{"formula": "InAlO3", "sg": "R32", "xc": "SevenNet-0 (machine-learned potential)", "shear modulus (Hill average) [GPa]": 74.71, "Young's modulus (Hill average) [GPa]": 196.8, "elastic constant C11 [GPa]": 306.2, "elastic constant C12 [GPa]": 154.2, "elastic constant C13 [GPa]": 111.8, "elastic constant C33 [GPa]": 262.0}
{"formula": "HfZrAlN3", "sg": "P3m1", "xc": "SevenNet-l3i5 (machine-learned potential)", "shear modulus (Hill average) [GPa]": 104.4, "Young's modulus (Hill average) [GPa]": 276.5, "elastic constant C11 [GPa]": 406.1, "elastic constant C12 [GPa]": 217.6, "elastic constant C13 [GPa]": 175.1, "elastic constant C33 [GPa]": 419.8}
{"formula": "Al3PAs2", "sg": "Imm2", "xc": "PET-OMat-S (machine-learned potential)", "shear modulus (Hill average) [GPa]": 41.38, "Young's modulus (Hill average) [GPa]": 104.1, "Poisson's ratio (Hill average)": 0.258, "Vickers hardness (empirical estimate) [GPa]": 6.248, "longitudinal speed of sound in a polycrystal [km/s]": 6.292, "transverse speed of sound in a polycrystal [km/s]": 3.593}
{"formula": "ScCu2AlO4", "sg": "P-3m1", "xc": "MACE-MPA-0 (machine-learned potential)", "shear modulus (Hill average) [GPa]": 49.47, "Young's modulus (Hill average) [GPa]": 132.3, "elastic constant C11 [GPa]": 196.4, "elastic constant C12 [GPa]": 74.97, "elastic constant C13 [GPa]": 87.50, "elastic constant C33 [GPa]": 387.3}
{"formula": "La3YO4Cl4", "sg": "I4mm", "xc": "MACE-MPA-0 (machine-learned potential)", "shear modulus (Hill average) [GPa]": 18.05, "Young's modulus (Hill average) [GPa]": 49.28, "elastic constant C11 [GPa]": 138.3, "elastic constant C12 [GPa]": 39.82, "elastic constant C13 [GPa]": 46.76, "elastic constant C33 [GPa]": 57.10}
{"formula": "MgSn3Zn2O6", "sg": "Pm", "xc": "MACE-MPA-0+D3(BJ) (machine-learned potential)", "shear modulus (Hill average) [GPa]": 25.36, "Young's modulus (Hill average) [GPa]": 67.61, "Poisson's ratio (Hill average)": 0.333, "longitudinal speed of sound in a polycrystal [km/s]": 4.278, "transverse speed of sound in a polycrystal [km/s]": 2.140, "elastic Debye temperature [K]": 288.7}
{"formula": "GaAlNP", "sg": "P3m1", "xc": "DFT-PBE", "shear modulus (Hill average) [GPa]": 56.83, "Young's modulus (Hill average) [GPa]": 144.6, "elastic constant C11 [GPa]": 177.5, "elastic constant C12 [GPa]": 64.52, "elastic constant C13 [GPa]": 60.35, "elastic constant C33 [GPa]": 232.4}
{"formula": "MgAg6Cl8", "sg": "Fm-3m", "xc": "GFN1-xTB (tight binding)", "shear modulus (Hill average) [GPa]": 12.72, "Young's modulus (Hill average) [GPa]": 35.50, "elastic constant C11 [GPa]": 91.79, "elastic constant C12 [GPa]": 38.72, "elastic constant C44 [GPa]": 7.39}
{"formula": "ordered NbVW0.5Mo0.5", "sg": "C2/m", "xc": "SevenNet-0 (machine-learned potential)", "shear modulus (Hill average) [GPa]": 32.23, "Young's modulus (Hill average) [GPa]": 91.66}
{"formula": "ordered LiTa0.5Nb0.5O3", "sg": "R-3", "xc": "PET-OMat-S (machine-learned potential)", "shear modulus (Hill average) [GPa]": 96.00, "Young's modulus (Hill average) [GPa]": 234.2, "elastic constant C11 [GPa]": 252.2, "elastic constant C12 [GPa]": 47.42, "elastic constant C13 [GPa]": 99.24, "elastic constant C33 [GPa]": 267.3}
{"formula": "ordered Cs0.5K0.5Cl", "sg": "R-3m", "case": "at 2 GPa", "xc": "DFT-PBEsol", "shear modulus (Hill average) [GPa]": 9.23, "Young's modulus (Hill average) [GPa]": 24.75, "elastic constant C11 [GPa]": 36.93, "elastic constant C12 [GPa]": 15.28, "elastic constant C13 [GPa]": 23.75}
{"formula": "Al2AsSb", "sg": "Cm", "case": "Cm order with 61% unlike pairs", "xc": "PET-OMAD-S (machine-learned potential)", "shear modulus (Hill average) [GPa]": 31.82, "Young's modulus (Hill average) [GPa]": 80.53}
{"formula": "Ru3Sb4", "sg": "C2/m", "xc": "PET-OMAD-S (machine-learned potential)", "shear modulus (Hill average) [GPa]": 50.98, "Young's modulus (Hill average) [GPa]": 135.4}
{"formula": "SnSi5", "sg": "P3m1", "xc": "DFT-PBEsol", "shear modulus (Hill average) [GPa]": 46.42, "Young's modulus (Hill average) [GPa]": 116.5, "elastic constant C11 [GPa]": 142.3, "elastic constant C12 [GPa]": 50.51, "elastic constant C13 [GPa]": 40.02, "elastic constant C33 [GPa]": 166.0}
{"formula": "Si7Ge4Sn3", "sg": "Cm", "xc": "GFN1-xTB (tight binding)", "shear modulus (Hill average) [GPa]": 33.45, "Young's modulus (Hill average) [GPa]": 87.37, "Poisson's ratio (Hill average)": 0.306, "Vickers hardness (empirical estimate) [GPa]": 5.051, "longitudinal speed of sound in a polycrystal [km/s]": 5.412, "transverse speed of sound in a polycrystal [km/s]": 2.862}
{"formula": "LiAg2Al", "sg": "Fm-3m", "case": "on the lattice of LiAg2In", "xc": "PET-MAD-S 1.6 (machine-learned potential)", "shear modulus (Hill average) [GPa]": 24.48, "Young's modulus (Hill average) [GPa]": 59.23, "elastic constant C11 [GPa]": 49.04, "elastic constant C12 [GPa]": 26.49, "elastic constant C44 [GPa]": 40.86, "Poisson's ratio (Hill average)": 0.210}